Crystal  Case  Functional  Remark  log10 of the reverse rate constant in s⁻¹ at 300 °C, per site at unit coverages
reaction Ru(CH2CHCHCH2)(PhEt)* + O* → Ru(PhEt)* + CH2CHCHCH2O* on Ru(10-11)  PhEt: ethylbenzene  harmonic transition-state theory on optB88-vdW//rev-vdW-DF2  the same calculation in rev-vdW-DF2 missed its lab check on barriers; the barrier may be far too high, as the path may not begin at the reactant's lowest pose; an earlier saddle may be higher  1.6
elementary step SiH2I* + * → SiH2* + I* on Mo(111)  -  harmonic transition-state theory on optB88-vdW//rev-vdW-DF2  the same calculation in rev-vdW-DF2 missed its lab check on barriers; no saddle, as the path falls straight to the products; a reactant or product has no intact minimum  -3.1
NH3(a) + O(a) → NH2(a) + OH(a) on NiAl(100) (Al-terminated)  -  harmonic transition-state theory on r2SCAN+rVV10//rev-vdW-DF2  the same calculation in rev-vdW-DF2 missed its lab check on barriers  8.2
the reaction Co(CH3N(CH3)CH2CHN(CH3)CH3)Cl2* → CoCl2* + CH3N(CH3)CH2CHN(CH3)CH3* on Si-terminated CoSi2(111)  -  harmonic transition-state theory on rev-vdW-DF2  this method missed its lab check on barriers  9.1